| Crystal | Space group | System | Functional | Result |
|---|---|---|---|---|
| Ga5P2As2Sb | Cm | -3% biaxial strain in the (001) plane | GGA-PBEsol | longest distance from As to its first shell of neighbours 2.445 Å; strain normal to the (001) plane 2.260 % |
| orthorhombic ordered Al1.5Ga1.5N2As | Amm2, #38 | - | GGA-PBEsol | longest distance from As to its first shell of neighbours 2.571 Å |